Calculated properties

Q: What does r2SCAN give for Mn on Al's site in wurtzite AlN (P63mc) (in its lowest form at each charge) (remark: not checked against measurements)?
A: The lowest principal value of the elastic dipole (positive if it expands the crystal) (charge -1, Fermi level at the valence band top) is 1.8 eV, the middle principal value of the elastic dipole (positive if it expands the crystal) (charge -1, Fermi level at the valence band top) is 11.2 eV and the highest principal value of the elastic dipole (positive if it expands the crystal) (charge -1, Fermi level at the valence band top) is 11.2 eV.

Q: What does r2SCAN on r2SCAN+rVV10 geometries give for a surface C atom (bonded to 3 H; 1.0 Å below the adsorbate-free surface's top heavy atom) beside reacted atomic F (bonded to the surface, from which CH3 came loose) on amorphous SiO2 with 4.1 Si-CH3 per nm² (coverage 0.69 per nm²) (remark: one small patch, and a learned potential made the glass; other products may be lower)?
A: The Bader charge of C (ground state) is -0.20 e and the local spin moment of C (ground state) is 0.48 μB.

Q: What does ωB97M-V/SMD//B3LYP-D4 give for the aqueous cleavage of the Si-Si bond of SiH(NH2)2-SiH3 (a cluster model of silicon-rich nitride) by HF2⁻ (3 further explicit waters, etchant at 1 mol/L, associative path) (remark: this method missed its lab check)?
A: The Gibbs energy of the fourth transition state relative to the separated reactants (H transfer, 25 °C) is -5.2 kJ/mol and the Gibbs energy of the product complex relative to the separated reactants (25 °C) is -136.0 kJ/mol.

Q: What does r2SCAN give for a Zn atom (bonded to 4 O; 2.54 Å from the defect) at an O vacancy holding two H (charge +2; as one H on metal and a hydroxyl; the missing O was bonded to 2 In and 2 Ga; nearest metals Ga at 1.8 Å, Ga at 2.2 Å, In at 2.4 Å, In at 2.5 Å and Zn at 3.5 Å) in amorphous multicomponent oxide with In, Ga and Zn cations in a mole ratio of 4:2:3 (remark: such values missed their lab check; a learned potential made the glass)?
A: The quadrupole coupling C_Q of ⁶⁷Zn is -19.5 MHz and the field-gradient asymmetry η is 0.38.

Q: What does r2SCAN+rVV10 give for a β-Ga2O3(001) slab in vacuum (6 cation layers, bulk space group C2/m) (indexed on a 12.2 × 3.0 × 5.8 Å cell, 2×1 cell, with 5 H2O taken up on each face per 37 Å² cell) (remark: this method missed its lab check)?
A: The surface energy (mean of both faces, relative to the crystal and free H2O at 0 K) is -1.1 J/m² and the energy change from the bare film (per H2O taken up, negative if favorable) is -1.386 eV.

Q: What does transition-state theory on rev-vdW-DF2//r2SCAN+rVV10 give for the reaction HfCp(NMe2)3 → C11H22HfN3* + H* (by C-H scission; HfCp(NMe2)3 = (cyclopentadienyl)tris(dimethylamido)hafnium) at a full inhibitor layer of pyrrole (bound by pyrrole → C4H4N* + ½ H2; 4.7 per nm²) on clean W(110) surface (1.48 nm² cell, gas at 10 Pa) (remark: not checked against measurements; with estimated vibrations)?
A: The log10 of the rate constant of the reaction from the adsorbed state in s⁻¹ (250 °C) is -8.2.

Q: What does ωB97X-D3(BJ) give for the gas-phase oxidative addition Rh(C2H4)Cp + CH3OH → RhH(C2H4)(CH3O)Cp?
A: The Hirshfeld charge on the Rh in the first reactant is 0.31 e, the O-H distance (reacting bond in the second reactant) is 0.96 Å, the O-H Mayer bond order (reacting bond in the second reactant) is 0.98 and the Hirshfeld charge on the O in the second reactant is -0.26 e.

Task: estimate the HSE06 result for O-vacancy defect near the interface of an amorphous Al2O3 film on amorphous InGa3Zn2O8 (1.2 Å into the amorphous Al2O3 from interface 2, at a site bonded to 3 Al, Fermi level at the VBM of amorphous InGa3Zn2O8, against O2 molecules) (remark: one site in one model; not checked against measurements).
Answer: formation energy (charge 0) 6.28 eV

Task: estimate the ωB97M-V//ωB97X-D3(BJ) result for dissociative electron ionisation of an isolated SnCl(OH) molecule giving neutral Sn(OH), Cl⁺ and 2 outgoing electrons (remark: not checked against measurements).
Answer: thermochemical threshold energy at 0 K 17.14 eV

Task: estimate the PW6B95-D3(BJ)//ωB97X-D3(BJ) result for the reactant complex (RC) for the insertion reaction MoOF4 + SiCl2 → MoO(SiCl2F)F3 in the gas phase (singlet) (remark: not checked against measurements).
Answer: enthalpy at 298 K relative to the separated reactants -37.7 kJ/mol

Task: estimate the transition-state theory on rev-vdW-DF2//r2SCAN+rVV10 result for the reaction Hf(MeCp)2Me(OMe) → Hf(MeCp)2(OMe)* + Me* (Hf(MeCp)2Me(OMe) = methoxo(methyl)bis(methylcyclopentadienyl)hafnium) at a full inhibitor layer of butylphosphonic acid (bound by BuPO3H2 → PC4H10O3* + ½ H2; 5.4 per nm²) on clean Cu(111) surface (1.48 nm² cell, gas at 10 Pa) (remark: not checked against measurements; a surface atom is drawn up, over an unknown barrier; from a constrained structure, not a true saddle; the inhibitors move aside, over an unknown barrier; the top may be a constrained point on the way into the layer; with estimated vibrations).
Answer: Arrhenius activation energy of the reaction from the adsorbed state (250 °C) 3.00 eV, log10 of the rate constant of the reaction from the adsorbed state in s⁻¹ (250 °C) -16.2 and log10 of the forward rate per site in s⁻¹, ignoring the reverse reaction (250 °C) -27.1

Task: estimate the HSE06-D3//r2SCAN+rVV10 result for octafluorocyclobutane adsorbed on fluorinated monoclinic HfO2(001), with 7.6 bridging F per nm² (coverage 0.95 per nm², intact) (remark: not checked against measurements; one of several forms of this termination; the surface is metastable, as it has a lower form).
Answer: adsorption energy (negative if bound) -0.47 eV

Q: What does r2SCAN give for a N self-interstitial in beta-silicon nitride (P6_3/m) (net spin 1 μB at charge -2 and 0 μB at charge -3, in a metastable form at charge -2) (remark: one charge is never the lowest (negative U); an unsure charge correction; such values missed their lab check)?
A: The effective phonon energy (charge -2, along the -2/-3 configuration coordinate) is 48 meV, the relaxation energy (charge -3, from the geometry of charge -2) is 0.88 eV, the Huang Rhys factor (charge -3, from the geometry of charge -2) is 14, the effective phonon energy (charge -3, along the -2/-3 configuration coordinate) is 56 meV and the emission width at 0 K (electron capture at charge -2) is 0.61 eV.

Task: estimate the r2SCAN-D4//ωB97X-D3(BJ) result for the pre-reaction complex of the gas-phase silylation AlH(CH3)2 + SiH2Cl2 → AlH(SiHCl2)(CH3) + CH4 (singlet) (remark: not checked against measurements).
Answer: enthalpy at 298 K relative to the separated reactants -33.2 kJ/mol

Q: What does ωB97M-V/SMD//B3LYP-D4 with no outer waters give for aqueous [In(C6H12NO4)(H2O)3]²⁺ (capped octahedral, singlet, ligand bound by 2 alcohol OH, 1 amine N and 1 carboxyl O, protonated at coordinated alcohol O ×2; ligand, in any protonation state: bicinate)?
A: The intrinsic atomic orbital charge on In is 1.55 e, the intrinsic atomic orbital charge on the bicinate ligand is -0.08 e, the mean intrinsic atomic orbital charge per water ligand is 0.18 e and the intrinsic atomic orbital charge on the most positive H is 0.440 e.

Q: What does RPBE//r2SCAN+rVV10 give for the reaction Ti(NMe2)3* → Ti(NMe2)2* + NMe2* (further dissociation; following Ti(NMe2)4 → Ti(NMe2)3* + NMe2*; the grafted Ti is bonded to three Ir of the surface) on Ir(111) clean surface (1.02 nm² cell) (remark: not checked against measurements)?
A: The reaction energy is 0.57 eV.